{"formula": "low quartz (silicon dioxide)", "case": "Ag_i, charge +2, spin 1/2, about C2 symmetry, nucleus: Ag with 6 O at 2.06 to 2.50 Å, part of the defect and with the most spin", "xc": "r²SCAN on HSE06 geometries", "remark": "transition-metal guests' couplings missed their lab check; the orbital term is left out, and may be large", "Fermi contact term a for ¹⁰⁷Ag [MHz]": -21.8, "¹⁰⁷Ag dipolar hyperfine coupling T (A∥ = a_iso + 2T) [MHz]": -33.4}